Computed values

Crystal  System  Functional  Remark  Transition level above valence band of amorphous InGa3Zn2O8 (0/-1) [eV]
nitrogen on the oxygen site near the interface of a-Al$_{2}$O$_{3}$ on a-InGa$_{3}$Zn$_{2}$O$_{8}$  6.3 Å into the amorphous InGa3Zn2O8 from interface 1, at a site bonded to 1 Ga + 2 In + 1 Zn  DFT-r2SCAN  one site in one model; a metastable level in HSE06; the glass itself may hold the carrier; the same calculation in HSE06 missed its lab check  1.31